Simulation summary

| crystal | space group | theory | mixing enthalpy with respect to Cm Zn4Se3Te and Cm Mg4Se3Te [meV/atom] |
|---|---|---|---|
| Mg5Zn3Se6Te2 | P1 | DFT (LDA) | 1.974 |